Compound; Symmetry; Theory; Remark; Formation energy [eV/atom]
CrCoPt6; #99; r²SCAN-L; doubtful: it includes the strain energy of another functional's geometry; -0.13
CuRhAl4; Cmmm; RPA@r²SCAN; -; -0.44